With r2SCAN+rVV10, we obtain for Na2BiNpSe4 in P2/m a nearest neighbours (Np–Se) of 2.94 Å, a nearest neighbours (Bi–Se) of 2.95 Å and a nearest neighbours (Na–Se) of 3.02 Å.
Calculations on C12H20Cl2N2O2Pd in P21 with r2SCAN+rVV10 yield a nearest neighbours (H–C) of 1.09 Å, a nearest neighbours (N–C) of 1.29 Å, a nearest neighbours (C–O) of 1.31 Å, a nearest neighbours (N–Pd) of 2.01 Å and a nearest neighbours (Pd–Cl) of 2.29 Å.
With DFT (r2SCAN), we obtain for BaRh2Sn2 in Fddd a nearest neighbours (Rh–Sn) of 2.59 Å and a nearest neighbours (Ba–Rh) of 3.58 Å.
Calculations on LiCr2PaO8 in I-4m2 with DFT (r2SCAN) yield a nearest neighbours (Cr–O) of 1.64 Å, a nearest neighbours (Pa–O) of 2.13 Å and a nearest neighbours (Li–O) of 2.25 Å.
With r2SCAN+U+rVV10, we obtain for Fe2H2Br7 in P1 a nearest neighbours (H–Br) of 1.51 Å and a nearest neighbours (Fe–Br) of 2.29 Å.
With DFT (r2SCAN), we obtain for ScTiNi2H6 in Amm2 a nearest neighbours (Ni–H) of 1.60 Å, a nearest neighbours (Ti–H) of 1.97 Å and a nearest neighbours (Sc–H) of 2.08 Å.
Calculations on CsTcH2F8 in P-1 with DFT (r2SCAN) yield a nearest neighbours (H–F) of 0.95 Å, a nearest neighbours (Tc–F) of 1.85 Å and a nearest neighbours (Cs–F) of 3.06 Å.
With DFT (r2SCAN), we obtain for Sc2Mo4Al3C3 in Cmcm a nearest neighbours (Mo–C) of 2.06 Å, a nearest neighbours (Sc–C) of 2.34 Å and a nearest neighbours (Al–Al) of 2.69 Å.
With DFT (r2SCAN), we obtain for Ti2ON2 in P1 a nearest neighbours (Ti–N) of 1.93 Å and a nearest neighbours (Ti–O) of 1.95 Å.
With DFT (r2SCAN), we obtain for Mg8Pd2Au in C2/m a nearest neighbours (Mg–Pd) of 2.68 Å and a nearest neighbours (Mg–Au) of 2.75 Å.
Calculations on LaCuAs in P63/mmc with DFT (r2SCAN) yield a nearest neighbours (Cu–As) of 2.40 Å and a nearest neighbours (La–Cu) of 3.23 Å.
With r2SCAN+rVV10, we obtain for PuBrCl3 in Cmcm a nearest neighbours (Pu–Cl) of 2.49 Å and a nearest neighbours (Pu–Br) of 2.66 Å.
Calculations on NaSr2ReN4 in P21/m with DFT (r2SCAN) yield a nearest neighbours (Re–N) of 1.80 Å, a nearest neighbours (Na–N) of 2.32 Å and a nearest neighbours (Sr–N) of 2.59 Å.
With DFT (r2SCAN), we obtain for Sr3Pd3Ga2 in Cmcm a nearest neighbours (Pd–Ga) of 2.56 Å and a nearest neighbours (Sr–Pd) of 3.04 Å.
With DFT (r2SCAN), we obtain for MnAgGa2 in P4/mmm a nearest neighbours (Mn–Ga) of 2.67 Å and a nearest neighbours (Ag–Ag) of 2.82 Å.
Calculations on NaLiHfO3 in C2/c with DFT (r2SCAN) yield a nearest neighbours (Li–O) of 2.01 Å, a nearest neighbours (Hf–O) of 2.08 Å and a nearest neighbours (Na–O) of 2.26 Å.
With DFT (r2SCAN), we obtain for Zr2Ni3P3 in Pnma a nearest neighbours (Ni–P) of 2.19 Å and a nearest neighbours (Zr–P) of 2.61 Å.
With DFT (r2SCAN), we obtain for Zn2P4O12·8H2O in P-1 a nearest neighbours (H–O) of 0.97 Å, a nearest neighbours (P–O) of 1.47 Å and a nearest neighbours (Zn–O) of 2.01 Å.
Calculations on Hf3AlB8 in P6/mmm with DFT (r2SCAN) yield a nearest neighbours (B–B) of 1.79 Å, a nearest neighbours (Al–B) of 2.41 Å and a nearest neighbours (Hf–B) of 2.49 Å.
Calculations on C15H6CuN7S in Pmn21 with r2SCAN+rVV10 yield a nearest neighbours (C–H) of 1.08 Å, a nearest neighbours (C–N) of 1.16 Å, a nearest neighbours (C–C) of 1.38 Å, a nearest neighbours (C–S) of 1.63 Å and a nearest neighbours (Cu–N) of 1.90 Å.
With DFT (r2SCAN), we obtain for WNi4Pd in F-43m a nearest neighbours (Ni–Ni) of 2.32 Å, a nearest neighbours (Ni–Pd) of 2.72 Å and a nearest neighbours (W–Ni) of 2.72 Å.
Calculations on Ca2AgGeSi2 in Fmmm with DFT (r2SCAN) yield a nearest neighbours (Si–Si) of 2.31 Å, a nearest neighbours (Ge–Si) of 2.39 Å, a nearest neighbours (Ag–Si) of 2.44 Å, a nearest neighbours (Ca–Ge) of 3.17 Å and a nearest neighbours (Ca–Ag) of 3.22 Å.
With r2SCAN+rVV10, we obtain for CeTeS in Pnma a nearest neighbours (Ce–S) of 2.80 Å and a nearest neighbours (Ce–Te) of 3.24 Å.
Calculations on Ca2Ni4GaAs3 in P-4m2 with DFT (r2SCAN) yield a nearest neighbours (Ni–As) of 2.35 Å, a nearest neighbours (Ni–Ga) of 2.38 Å and a nearest neighbours (Ca–As) of 3.07 Å.
With DFT (r2SCAN), we obtain for Mg2ScHf3N6 in C2/m a nearest neighbours (Hf–N) of 2.20 Å, a nearest neighbours (Mg–N) of 2.25 Å and a nearest neighbours (Sc–N) of 2.26 Å.
Calculations on Ca2AuZnSn2 in P-6m2 with DFT (r2SCAN) yield a nearest neighbours (Au–Sn) of 2.68 Å, a nearest neighbours (Zn–Sn) of 2.68 Å and a nearest neighbours (Ca–Au) of 3.31 Å.
With DFT (r2SCAN), we obtain for Zr4TaN4 in I4/m a nearest neighbours (Ta–N) of 2.20 Å and a nearest neighbours (Zr–N) of 2.23 Å.
With r2SCAN+rVV10, we obtain for CsLiPuCl6 in P-31c a nearest neighbours (Li–Cl) of 2.56 Å, a nearest neighbours (Pu–Cl) of 2.60 Å and a nearest neighbours (Cs–Cl) of 3.42 Å.
Calculations on Ba2InTiO6 in Fm-3m with DFT (r2SCAN) yield a nearest neighbours (Ti–O) of 1.96 Å, a nearest neighbours (In–O) of 2.16 Å and a nearest neighbours (Ba–O) of 2.91 Å.
With DFT (r2SCAN), we obtain for MgIn8Ga2 in Cmmm a nearest neighbours (In–Ga) of 2.88 Å and a nearest neighbours (Mg–In) of 3.14 Å.
Calculations on Y6C2TeS3 in C2/m with DFT (r2SCAN) yield a nearest neighbours (Y–C) of 2.46 Å, a nearest neighbours (Y–S) of 2.65 Å and a nearest neighbours (Y–Te) of 2.95 Å.
With r2SCAN+U+rVV10, we obtain for Sr2MnBr6 in P21/c a nearest neighbours (Mn–Br) of 2.64 Å and a nearest neighbours (Sr–Br) of 3.05 Å.